DFT results

## orthorhombic PtNi2Si in Pmm2
PET-OMat-S (machine-learned potential) results
volume: 12 Å^3/atom